DFT results

[r2SCAN with semicore states] amorphous indium-zinc oxide (1:5 In:Zn), O atom (bonded to 4 Zn at 1.93 to 2.18 Å), defect-free, quenched sample 2 (remark: such values missed their lab check; a learned potential made the glass): quadrupole coupling C_Q of ¹⁷O = 3.44 MHz